Crystal  Method  Remark  Acceptor ionization energy (0/−) [eV]  Transition level ε(0/−) measured down from the CBM [eV]  Defect level ε(0/-1) with respect to the vacuum level [eV]
As on S's site in free-standing monolayer 2H-WS2  rev-vdW-DF2  such values missed their lab check  0.53  1.33  -5.40